Computed values

crystal, symmetry, system, functional, shear modulus G [GPa], E [GPa]
Fe12 H2 O23 Si2, C2, -, r2SCAN+U+rVV10, 43, 113
Ag1 Nb1 O3, C2/m, -, r²SCAN, 22, 59
As1 B2, Fddd, -, r2SCAN+rVV10, 56, 132
SrLaAlO4, I4mm, no spin, r²SCAN, 90.1, 228
C2 Fe1 Sc1, P6_3/mmc, -, PBEsol, 123, 306
C2 N7 Nb1 Ta2 Zr6, R-3m, -, r²SCAN, 178, 440
Cr2Mn3H5, P-3m1, -, r²SCAN, 102, 238
Ni9 Sn1, P-3m1, -, r²SCAN, 85, 223